Simulation summary

| compound | symmetry | theory | remark | energy of mixing from CsPbBr3 and RbPbBr3 in the Pnma structure [meV/atom] |
|---|---|---|---|---|
| monoclinic CsRb$_{3}$Pb$_{4}$Br$_{12}$ | Pm | HSE06 | doubtful: it includes the strain energy of another functional's geometry | 0.049 |